First-principles data

* Ba6 O21 Sb1 Tl1 Zr6 (space group R-3, #148): r2SCAN formation energy per atom -3.3 eV atom⁻¹
* Cu1 Hf1 S3 Tl1 (space group Cmcm, #63): r2SCAN formation energy per atom -1.2 eV atom⁻¹
* Hg1 Pt1 Zn1 (space group Pmmm, #47): r²SCAN+rVV10 formation energy per atom -0.3 eV atom⁻¹
* Ca2 Cs2 Mo2 O12 Rb1 V1 (space group C2/c, #15): r2SCAN formation energy per atom -2.6 eV atom⁻¹
* ZnSb2O6 (space group P-31m): r2SCAN formation energy per atom -1.5 eV atom⁻¹
* antiperovskite Co3SnC: r2SCAN formation energy per atom 0.1 eV atom⁻¹
* ordered Hf0.875Ti0.125O2 (space group P1, #1): HSE06 formation energy per atom -3.5 eV atom⁻¹
* Ga5 Se8 (space group F-43m, #216): r²SCAN+rVV10 formation energy per atom -0.5 eV atom⁻¹